Calculated properties

formula & space group & system & theory & remark & result \\
\hline
cubic BaSrLiReO$_6$ & No. 216 & - & DFT-LDA & - & Debye characteristic temperature from elastic data 433.2 K \\
(001) monoclinic AgP$_2$ surface & No. 14 & 7.1 Å thick film & MACE-MPA-0+D3(BJ) (machine-learned potential) & - & surface formation energy 1.2 J/m2 \\
(11-20) trigonal In$_2$AsSb surface & No. 156 & 6.8 Å thick film & DFT-LDA & doubtful: it includes the strain energy of another functional's geometry & surface formation energy 0.5 J/m2 \\
cubic Ti$_3$Zn$_3$N & No. 227 & neutral $\mathrm{Va_{Zn}}$ (6-fold site), 28 atoms per supercell, pure elements as reference & AM05 & doubtful: it includes the strain energy of another functional's geometry & formation energy 1.7 eV \\
cubic Cr$_3$Fe & No. 225 & - & GGA-PBE & not the ground state; doubtful & mixing energy relative to Cr and Fe in the Im-3m structure 113.8 meV/atom \\
cubic Pt & No. 225 & neutral $\mathrm{Pt_{i}}$, 27 atoms per supercell, pure elements as reference & GGA-PBE & doubtful & formation energy 7.6 eV \\
trigonal Ag$_3$In & No. 164 & neutral $\mathrm{Va_{Ag}}$ (next to 12 Ag), in the silver-rich limit, using a cell of 36 atoms & GGA-PBEsol & - & formation energy 1.1 eV \\
2H-WSSe & - & atomically thin sheet, 1 layer thick & PET-MAD-S 1.6+D3(BJ) (machine-learned potential) & - & cleaving energy 0.5 J/m2 \\
tetragonal LiMg$_6$MnO$_8$ & No. 123 & $\mathrm{Cl_{O}}$ (next to 6 Mg), 1 of 16 replaced & GGA-PBE & doubtful: it includes the strain energy of another functional's geometry & ΔE$_{sub}$ 4.6 eV \\
rhombohedral AuGaSTe & No. 160 & - & GGA-PBE & - & a-axis lattice constant 4.240 Å; c lattice constant 20.67 Å; volumetric mass density 6.600 g/cm³; mean NN distance 2.432 Å; min. internuclear distance 2.269 Å \\
CrSb2 & Pnnm & (001) surface, 7.8 Å film & GGA-PBEsol & not the ground state & mean NN distance 2.639 Å; film thickness measured between the outermost atomic centers 6.307 Å; min. internuclear distance 2.630 Å \\
cubic Ni$_2$CuZn & No. 225 & - & DFT-LDA & doubtful & DOS near E$_F$ (about ±0.2 eV) 0.277 states/eV per atom \\